## BaAu4Ga4 (I4/m), element: Ba
r2SCAN, harmonic results
1D u_rms(Ba) at 298 K (r2SCAN): 0.157 angstrom